NbCr2InB4 (Pmmm) was studied in r2SCAN+rVV10, where its atomic volume equals 10.2 Å3/atom.
Sc2In2Se3Te3 (Pm) (at 4 GPa) was studied in OFR2, where its atomic volume equals 23.7 Å3/atom.
Al2GaInP3Sb (Imm2) was studied in PBEsol, where its atomic volume equals 23.6 Å3/atom.
Within PBEsol, CoIn3Pt2 (P-3m1) is found to have an atomic volume of 16.8 Å3/atom.
Within PBEsol, Hf2N4Zr3 (P-3m1) (ε_biax = +3% in the (0001) plane) is found to have an atomic volume of 13.3 Å3/atom.
Within HSEsol, C2P2Ti3V (P-3m1) is found to have an atomic volume of 11.7 Å3/atom.
Within r2SCAN, Co2NiPd6 (Fmmm) (ε_biax = -0.75% in the (001) plane) is found to have an atomic volume of 13.7 Å3/atom.
HgMgPdZr (F-43m) was studied in vdW-DF-cx, where its atomic volume equals 18.4 Å3/atom.